formula, symmetry, case, method, remark, result, measured
a-In–Ga–Zn–O with cation ratio In:Ga:Zn = 2:1:2, -, "Zn atom (bonded to 3 O and 1 H; to 4 O without the defect; 1.78 Å from the defect) at an O vacancy holding two H (charge 0; as two H on metals; the missing O was bonded to 1 In, 1 Ga and 1 Zn; nearest metals Ga at 1.7 Å, Zn at 2.1 Å, In at 2.2 Å, Zn at 3.4 Å and Ga at 3.5 Å)", HSE06 on r2SCAN geometries, such values missed their lab check; a learned potential made the glass, ⁶⁷Zn quadrupolar coupling constant C_Q -30.7 MHz, -
a-As2Se3, -, "one N2 molecule, diffusion bottleneck in a single cell, its center 2.2 Å from the closest atom of the guest-free glass, closest contact d(N–As) = 2.96 Å", r2SCAN+rVV10, a learned potential made the glass; a lower path may be missing, hop length 6.2 Å; maximum host-atom displacement between the endpoints of the migration step 1.5 Å; energy barrier for that single jump from its higher-energy side at coarser settings 0.52 eV; single-hop migration barrier from the deeper site (coarser settings) 0.67 eV, -
surface reaction SiBr3I_ads → SiBr3_ads + I_ads on C54-type TiSi2(131) terminated by both Si and Ti atoms (axis convention a < b < c), -, -, harmonic transition-state theory on rev-vdW-DF2, "this method missed its lab check on barriers; an adsorbate has partly split; it probably has a faster way to split; no saddle, as the path falls straight to the products", log10 of the rate constant of the forward reaction in s⁻¹ at 200 °C 13.0; log10 of the rate constant of the forward reaction in s⁻¹ at 300 °C 13.0; log10 of the rate constant of the forward reaction in s⁻¹ at 400 °C 12.9, -
monoclinic ZrO2(001) hydroxylated to 7.5 bridged OH groups/nm², -, "surface Zr atom (bonded to 6 O, and to O of the adsorbate; 1.1 Å below the adsorbate-free surface's top heavy atom) beside the adsorbed product of the step O-Hf(NMe2)3* + H2O → O-Hf(NMe2)2(OH)* + HNMe2 (earlier: Hf(NMe2)4 binds at O-H and loses NMe2 as HNMe2), adsorbed at a surface density of 0.93 × 10¹⁴ per cm²", PBEsol ΔSCF on r2SCAN+rVV10 geometries, "its lab check passed, but had no case like this; its calibration, in a metal, may not carry over; the product may have lower forms; less sure for a transition metal in a compound", "Zr 3d5/2 binding energy (referenced to the vacuum level of the adsorbate-free surface, calibrated to one measured line) 186.18 eV", -
Y on Hf's site near the interface of amorphous HfO2 on amorphous InGaZn4O7, -, "0.7 Å into the amorphous HfO2 from interface 1, at a site bonded to 5 O, Fermi level at the VBM of amorphous InGaZn4O7, against hcp Y and hcp Hf", hybrid DFT (HSE06), one site in one model; a hybrid's energy for a metal is a doubtful reference; not checked against measurements, E^f (q = +1) 0.28 eV; E^f (q = 0) 2.00 eV; E^f (q = -1) 3.59 eV, -
intermediate in the aqueous cleavage of the Si-O bond of Si(OH)2-O in the ring Si(OH)2O(SiH2O)3 (a cluster model of SiO2) by HF with H3PO4, -, "3 further explicit waters, etchant at 1 mol/L, its parts already together, associative path; at this point: adduct", B3LYP-D4/C-PCM, -, Si-O bond distance (bond to the leaving group) 1.780 Å; Si-F bond length (entering group) 1.746 Å; angle subtended at the central atom by the added group and the leaving group 176 deg, -
"fluorinated α-Al2O3(0001), with 15.3 bridging F per nm², after adsorbing 2.9 HF per nm²", -, 1.37 nm² cell, r2SCAN+rVV10, "a rebuilt layer, which a real surface needn't reach; from a provisional projection", "average O-Al back-bond ICOHP before surface modification (bonds that stay intact, surface O that receives 1 added H) -4.61 eV; average O-Al back-bond ICOHP after surface modification (unbroken bonds, surface O with 1 added H) -4.18 eV", -
polar Pca2_1 Hf0.5Zr0.5O2(001) slab between the (111) faces of two platinum electrodes shorted together, -, "8 cation planes in the ordered alloy film, lattice mismatch taken up by straining the fcc platinum, sharp-interface monodomain model, polarization relative to the cubic fluorite parent", PBEsol with a finer k-mesh on r2SCAN+rVV10 geometries, the same calculation in HSE06 missed its lab check; the electrode is strained by up to 5.7%; an electrode reconstructed, E_F − E_V at the interface that the polarisation points towards 1.28 eV, -
"one H2S molecule on free-standing monolayer h-BN with a ten-atom, two-ring pore whose 8 edge atoms are each terminated by one H", -, "at the top of the barrier to passing through, sides of the relaxed defect inequivalent, one called upper", r2SCAN+rVV10, -, minimum molecule–sheet distance d(H_mol–B_sheet) 2.49 Å; minimum molecule–sheet distance d(S_mol–N_sheet) 3.18 Å; r_max(S–H) of the molecule 1.342 Å; mean in-plane outward displacement of the nearest H atoms from the guest (pore widening) 0.25 Å; mean in-plane outward displacement of the nearest B atoms from the guest (pore widening) 0.13 Å; mean in-plane outward displacement of the nearest N atoms from the guest (pore widening) 0.08 Å, -
ligand redistribution Al(C2H5)2F(g) + Zn(C2H5)2(g) → Al(C2H5)3(g) + Zn(C2H5)F(g), -, -, collision-limit rate theory on ωB97M-V//ωB97X-D3(BJ), "not checked against measurements; no saddle was found, and the real rate may be far lower", common logarithm of an upper bound on the high-pressure-limit reaction probability per collision at 100 °C -12.8; common logarithm of an upper bound on the high-pressure-limit reaction probability per collision at 200 °C -10.2; common logarithm of an upper bound on the high-pressure-limit reaction probability per collision at 300 °C -8.5; common logarithm of an upper bound on the high-pressure-limit reaction probability per collision at 400 °C -7.4, -
alpha-quartz SiO2, P3221, "C on O's site next to Mg on Si's site, in its lowest form at each charge", hybrid DFT (HSE06), the supercell may bias an open shell's anisotropy; depends on the cell's size; not checked against measurements, "minimum eigenvalue of the elastic dipole tensor P(q = -1), electron chemical potential at the VBM (positive for a defect that expands the host) -17.0 eV; elastic dipole tensor, middle principal component, q = -1, E_F at VBM, positive if the defect expands the lattice 2.2 eV; most positive principal value of the elastic dipole tensor for charge state -1, Fermi level pinned at the VBM (positive for an expansive defect) 15.4 eV", -
HfZrO4, "Pc, monoclinic", "O_i, spin state with total moment 0 μB for defect charge +2 and 1 μB for defect charge +1, metastable form of the defect at charge +1", HISS, a lower electronic state was found; one charge is never the lowest (negative U); such values missed their lab check, vertical photoluminescence energy for electron capture at charge +2 0.30 eV, -
adsorbed fluorine atom on freestanding single-layer MoS2 (2H phase) under a biaxial tensile strain of 2%, -, -, rev-vdW-DF2, -, stable charge state at midgap Fermi level 0.00 e, -
interstitially incorporated Pt in amorphous Si3N4, -, "for q = 0, averaged over cells with only the lowest-energy site of each counted", DFT (r2SCAN), a learned potential made the glass; the guest binds to a flaw of the glass in some cells, Bader charge of Pt -0.34 e; total magnetization 0.0 μB, -
"SiH4/Mo3Si(110) (Si termination, N(CH3)2 precoverage 3.7 nm⁻²)", -, periodic surface cell of 1.35 square nanometres, r2SCAN+rVV10//rev-vdW-DF2, the same calculation in rev-vdW-DF2 missed its lab check on clean surfaces; the search may have missed a lower arrangement of the layer, adsorption energy E_ads (negative = bound) -1.21 eV; weakening of adsorption relative to the clean surface (positive if weaker) 0.32 eV, -
AlN, F-43m, "in shear on (111) along [11-2], other stresses relaxed", DFT (r2SCAN), -, separation of the aluminum–nitrogen neighbours most extended by the load when sheared to 0% strain 1.891 Å; separation of the aluminum–nitrogen neighbours most extended by the load when sheared to 1.4% strain 1.891 Å; separation of the aluminum–nitrogen neighbours most extended by the load when sheared to 3.5% strain 1.892 Å; separation of the aluminum–nitrogen neighbours most extended by the load when sheared to 7% strain 1.893 Å; separation of the aluminum–nitrogen neighbours most extended by the load when sheared to 10.5% strain 1.896 Å; separation of the aluminum–nitrogen neighbours most extended by the load when sheared to 14% strain 1.899 Å, -
(2-1-10) Co surface, "P63/mmc, hexagonal", "non-reconstructed, misoriented from (10-10), terraces capped by a narrowly spaced plane pair, energetically preferred edge termination at the PBEsol level, its lowest-coordination site being Co with 7 nearest neighbors", DFT (PBEsol), not checked against measurements, work function φ 4.5 eV, Co (phase not stated): work function = 5 eV (clean surface in vacuum)
Ru2Al3, "I4/mmm, tetragonal", "vacancy-mediated migration of Nb, Al-substitutional, in a pair with V_Al, rich limits at Δμ_i = 0 or zero vacancy formation energy, whichever is reached first, without other compounds", optB86b-vdW on r2SCAN geometries, "the same calculation in r2SCAN missed its lab check; a lower, disordered structure isn't counted; an upper bound; diffusion in real samples may be far faster", "activation energy of diffusion with equilibrium vacancies, Ru-rich 2.95 eV; activation energy of diffusion with equilibrium vacancies, Al-rich 4.06 eV", -
Ga7AlAs8, F-43m, "interstitial Zn, an ordered alloy", DD-RSH-CAM, a lower state may be missing; a charge may not be stable; this method missed its lab check on levels, "zero-phonon line for hole capture in charge state +1 1.12 eV; lattice relaxation energy for hole capture by the +1 charge state 0.46 eV; vertical emission energy for radiative hole capture by the +1 state 0.66 eV; PL FWHM (300 K, hole capture, initial charge +1) 0.37 eV", -
"Si(100)-(2×1), with one H on each dimer atom", -, "band of the C-C stretch of CH bonded to two C and Hf (mixed with the bend of CH bonded to two C and Hf; the 2nd highest in wavenumber of 3 such; 5 modes per cell) at the reacting site after the step Si-H* + Hf(MeCp)2Me(OMe) → Si-Hf(MeCp)2(OMe)* + CH4, 1.2 nm² cell", DFT (PBEsol), the product may have lower forms, intensity-weighted mean harmonic frequency 1380 cm⁻¹, -
"aqueous conversion of [Cr(C3H2O4)(OH)(H2O)3] (octahedral, quartet, ligand bound by 2 carboxyl O) to [Cr(C3H2O4)(OH)(H2O)4] (octahedral, quartet, ligand bound by 1 carboxyl O)", -, "balanced by liquid water; ligand, in any protonation state: malonate", LC-ωPBE-D3(BJ)/SMD//B3LYP-D4 with no outer waters, not checked against measurements, ΔG⦵ at 25 °C 39.8 kJ/mol, -
clean Ir(111), -, "band of the bend of SiH bonded to three Ir (the higher in wavenumber of 2 such; one mode per cell) at the reacting site after the step SiH3* → SiH2* + H* (earlier: SiH4 dissociates at its bond to H), slab model with a cell area of 1.0 nm²", DFT (PBEsol), "not checked against measurements; one H had left the Si atom beforehand, which the equation doesn't show; the product may have lower forms", IR intensity per cell from the dynamic dipole normal to the surface 2.0 km/mol, -
free-standing (-111) slab of monoclinic (P21/c) HfO2 with 6 cation layers, -, "2 Y_Hf and 1 V_O in a bare 2×1 cell of 87 Å², dopants in the first subsurface cation layer", r2SCAN+rVV10, not checked against measurements; includes a move of the O vacancy to the surface, dopant formation energy with bixbyite Y2O3 as source and monoclinic HfO2 as sink 0.554 eV per Y; ΔE_vac(doped) − ΔE_vac(undoped) with ΔE_vac taken as dopant-side face minus far face -0.34 eV, -
a-Al2O3/a-SiO2 stack, -, Al atom (bonded to 4 O at 1.71 to 1.83 Å; 3.0 Å from the defect's centre; 5.4 Å into the amorphous Al2O3 from the interface) at an O vacancy (charge 0; 5.2 Å into the amorphous Al2O3 from the interface) in a stack, r2SCAN ΔSCF on HSE06 geometries, atoms' shifts narrowly missed their lab check; one small model of the interface; the frozen core made Al's shifts 12% off in test molecules, Al 2p binding energy shift relative to the average inside the defect-free amorphous Al2O3 0.30 eV, -
"initially bare InP(110), after adsorbing 1.4 Br per nm²", -, "reaction Br(g) → Br(surface), 1.47 nm² cell", RPBE//r2SCAN+rVV10, r2SCAN+rVV10 missed its lab check on metals, average ΔE of reaction over the coverage range from zero to the present coverage -2.15 eV, -
reaction Co(EtCp)2* → Co(EtCp)* + (EtCp)* on Si-terminated CoSi2(111) precovered with 8.1 H per nm², -, periodic surface cell of 1.49 square nanometres, harmonic transition-state theory on r2SCAN+rVV10//rev-vdW-DF2, "the same calculation in rev-vdW-DF2 missed its lab check on clean surfaces' barriers; the layer has a lower arrangement that the search missed; any barrier to entering the layer is left out; the saddle is mainly another motion than the bond's breaking; may be too fast, as any rise to the separated fragments isn't counted", "log10 of the probability of reaction per impinging gas molecule at 300 °C, provided the layer does not block it -5.2", -
gaseous Hf(NHMe)(OMe)3, -, name: trimethoxo(methylamido)hafnium, binary-encounter-Bethe (BEB) theory on G0W0 levels//ωB97X-D3(BJ), not checked against measurements, 10 eV total electron ionisation (EI) cross-section 0.251 Å²; 12 eV total electron ionisation (EI) cross-section 1.37 Å²; 15 eV total electron ionisation (EI) cross-section 3.67 Å²; 20 eV total electron ionisation (EI) cross-section 9.12 Å²; 30 eV total electron ionisation (EI) cross-section 16.9 Å²; 50 eV total electron ionisation (EI) cross-section 23.6 Å², -
Lu-substituted polar orthorhombic Hf0.5Zr0.5O2 with Lu on 6.25% of cation sites and 1.56% of the O sites vacant to compensate it, -, "(111) film, ε_xx = ε_yy = -2%, single SQS cell (Hf15Zr15Lu2O63), lowest unconstrained switching pathway found, 32 f.u. switched", DFT-LDA, not checked against measurements, ferroelectric switching barrier 33.1 meV per formula unit, -
NbAl3, "I4/mmm, tetragonal", "solute Ir atoms, chemical-potential range limited by precipitation of the pure elements or by vacancies forming spontaneously, without other compounds as competing phases", DFT (r2SCAN), this method missed its lab check, "activation energy for Al-vacancy-mediated diffusion at equilibrium under Nb-rich conditions, referenced to the most stable site 3.71 eV; Al-rich equilibrium activation enthalpy of diffusion via V_Al, with its most stable site as the zero of energy 5.90 eV", -
isolated Co adatom on Pt(111) covered with 0.25 ML of I, -, -, RPBE, "not checked against measurements; the adatom is metastable, as it's lower once it enters or rearranges the surface; it may sink or react before it hops; the added element's arrangement is assumed", "surface migration energy by the hopping mechanism, easiest direction 0.439 eV", -
cubic SrTiO3 (Pm-3m) containing 6.2×10²⁰ cm⁻³ substitutional Y on Sr sites (3.7% site fraction), -, "periodic dopants in the neutral charge state, lattice vectors of the r2SCAN-relaxed undoped host, spin-orbit effects omitted", LAK on r2SCAN geometries, not checked against measurements; forms that distort the whole host were lower, "band velocity at E_F normalised to the undoped value after correction for band folding by the dopant array 0.98; unfolded spectral weight at the Fermi level 99 %; Y band character at E_F 0.2 %; fraction of the band on the replaced host atom prior to doping, at the Fermi surface 0.1 %", -
β-Si3N4(0001) with 6.0 OH and 6.0 NH per nm², -, "N atom (in C10H31N5Ta, which has no bond to the surface; bonded to H, 2 C and Ta; donating an H bond to O) of reacted Ta(NMe2)5 (turned into C10H31N5Ta (with H from the slab, with no bond to the surface)), coverage 0.67 per nm²", PBEsol ΔSCF on r2SCAN+rVV10 geometries, "not checked against measurements; the surface is metastable, as it has a lower form; other products may be lower", "N 1s core-level shift referenced to N with 2 C neighbours and one Ta neighbour in Ta(NMe2)5 vapour, averaged over 5 such atoms 2.13 eV", -